At the r2SCAN+rVV10 level, a surface Ta atom (bonded to 5 N, and to O of the adsorbate; 0.2 Å below the adsorbate-free surface's top heavy atom) beside intact adsorbed MoOCl4 on distorted form of the adsorbate-free c-TaN(100) surface (coverage 0.65 per nm²) (remark: the thin slab distorts; the surface is metastable, as it has a lower form; partly dissociated, with a bond stretched by over 18%; at best metastable, as a reacted form is lower) shows a shortest bond length Ta-N of 2.21 Å, a longest bond length Ta-N of 2.51 Å and a bond length Ta-O (to the adsorbate) of 1.85 Å.